Computed values

Q: What does PBEsol give for Si3GeO8 [C2/m]?
A: The average bond length from Si to its 6 closest atoms is 1.788 Å.

Q: What does r2SCAN give for ordered Sn0.25Si0.75O2 [C2/m]?
A: The average bond length from Si to its 6 closest atoms is 1.805 Å.

Task: estimate the PBE result for Sn4SiGe3O16 [Imm2].
Answer: average bond length from Si to its 6 closest atoms 1.868 Å

Task: estimate the PBEsol result for Ta4Nb4SiCN4 [C222].
Answer: average bond length from Si to its 6 closest atoms 2.397 Å

Q: What does PBEsol give for hafnium silicate (HfSiO4) [P21/c]?
A: The average bond length from Si to its 6 closest atoms is 1.829 Å.

Q: What does PBEsol give for Sn2SiGeO8 [Pmmm]?
A: The average bond length from Si to its 6 closest atoms is 1.882 Å.

Task: estimate the PBEsol result for SnSi2HfO8 [Pmmm].
Answer: average bond length from Si to its 6 closest atoms 1.841 Å

Task: estimate the r2SCAN result for Ti3SiO8 [Immm].
Answer: average bond length from Si to its 6 closest atoms 1.811 Å

Q: What does PBEsol give for cadmium metasilicate (CdSiO3) [Cm]?
A: The average bond length from Si to its 6 closest atoms is 1.955 Å.

Q: What does PBEsol give for HfZrTiSiO8 [Imm2]?
A: The average bond length from Si to its 6 closest atoms is 1.837 Å.